Computed values

Mn3FeO7(OH) in Pm / r2SCAN / G-modulus 128 GPa / E 318 GPa